Relaxed structures from a DFT study of the reaction MoO2(acac)2* → MoO(acac)2* + O* on Mo(321) precovered with 5.4 CO per nm²

They can include metastable forms and reference structures, such as a clean host or a free molecule. Learned potentials proposed many of the starting structures, and made any amorphous part.

A slab (C9Mo99O9), relaxed in rev-vdW-DF2 with the first 45 atoms held:
117
Lattice="13.6343 0 0 -5.9991 12.2436 0 0 0 27.5" pbc="T T F"
Mo 0 0 6
Mo 2.363 1.36 6
Mo 4.727 2.721 6
Mo 7.09 4.081 6
Mo 9.453 5.442 6
Mo -1.818 6.802 6
Mo 0.545 8.162 6
Mo 2.909 9.523 6
Mo 5.272 10.883 6
Mo 9.271 0.291 6.841
Mo 11.635 1.652 6.841
Mo 0.364 3.012 6.841
Mo 2.727 4.373 6.841
Mo 5.09 5.733 6.841
Mo 7.453 7.093 6.841
Mo -3.818 8.454 6.841
Mo -1.454 9.814 6.841
Mo 0.909 11.175 6.841
Mo 4.908 0.583 7.683
Mo 7.272 1.943 7.683
Mo 9.635 3.304 7.683
Mo -1.636 4.664 7.683
Mo 0.727 6.025 7.683
Mo 3.09 7.385 7.683
Mo 5.454 8.745 7.683
Mo 7.817 10.106 7.683
Mo -3.454 11.466 7.683
Mo 0.545 0.875 8.525
Mo 2.909 2.235 8.525
Mo 5.272 3.595 8.525
Mo 7.635 4.956 8.525
Mo 9.998 6.316 8.525
Mo -1.272 7.677 8.525
Mo 1.091 9.037 8.525
Mo 3.454 10.397 8.525
Mo 5.817 11.758 8.525
Mo 9.817 1.166 9.366
Mo 12.18 2.526 9.366
Mo 0.909 3.887 9.366
Mo 3.272 5.247 9.366
Mo 5.636 6.608 9.366
Mo 7.999 7.968 9.366
Mo -3.272 9.328 9.366
Mo -0.909 10.689 9.366
Mo 1.454 12.049 9.366
Mo 3.083 0.113 10.2
Mo 5.431 1.472 10.213
Mo 7.825 2.819 10.189
Mo 10.194 4.187 10.18
Mo -1.09 5.516 10.163
Mo 1.301 6.915 10.195
Mo 3.65 8.269 10.221
Mo 6.01 9.628 10.22
Mo -5.259 10.989 10.217
Mo 12.375 0.4 11.03
Mo 3.475 3.129 11.046
Mo -0.696 8.611 10.98
Mo 1.11 1.791 11.116
Mo 5.829 4.514 11.091
Mo 8.206 5.861 11.065
Mo -3.068 7.237 11.064
Mo 1.648 9.958 11.107
Mo 4.026 11.287 11.059
Mo 7.977 0.677 11.925
Mo 10.359 2.031 11.892
Mo -0.912 3.457 11.949
Mo 1.498 4.786 11.907
Mo 3.858 6.152 11.92
Mo 6.229 7.52 11.908
Mo 8.585 8.867 11.926
Mo -2.681 10.239 11.913
Mo -0.375 11.64 11.881
Mo -0.497 6.484 12.599
Mo 6.064 2.37 12.707
Mo 8.444 3.723 12.672
Mo 10.734 5.058 12.732
Mo -4.695 11.846 12.748
Mo 3.607 1.015 12.797
Mo 1.885 7.79 12.782
Mo 4.218 9.162 12.778
Mo 6.545 10.486 12.766
Mo 12.856 1.089 13.432
Mo 1.431 2.824 13.515
Mo -2.522 8.101 13.525
Mo 2.204 10.825 13.483
Mo 4.518 12.125 13.48
Mo 6.41 5.265 13.567
Mo 3.953 3.863 13.718
Mo 8.787 6.7 13.737
Mo -0.084 9.397 13.685
Mo -4.562 9.7 14.232
Mo -2.242 10.975 14.235
Mo 10.884 2.861 14.286
Mo 4.443 6.971 14.264
Mo 6.657 8.289 14.257
Mo 8.498 1.663 14.394
Mo 1.83 5.787 14.405
Mo 5.926 0.17 14.46
C 4.615 2.007 14.473
C -0.483 2.884 14.515
C 7.156 3.493 14.461
C 0.111 7.439 14.457
Mo -0.644 5.039 14.635
C 10.572 6.132 14.657
C 3.739 5.002 15.277
C 0.465 10.429 15.294
C 7.872 6.436 15.518
O 4.971 1.535 15.639
O 7.387 3.002 15.62
O -1.22 3.21 15.645
O 0.339 6.75 15.594
C 9.75 0.78 15.712
O -2.3 5.975 15.665
O 3.386 5.998 16.012
O 0.672 11.148 16.272
O 10.433 0.285 16.535
O 7.512 6.224 16.615
